Computed values

A neutral vacancy on the yttrium sublattice (v_Y) in VYOSe2 (space group No. 12) (30-atom cell) was studied in PBEsol+DMFT, where its largest long-lived d-shell local moment in the paramagnetic state equals 1.953 Bohr magnetons and its max. instantaneous d moment equals 2.393 Bohr magnetons.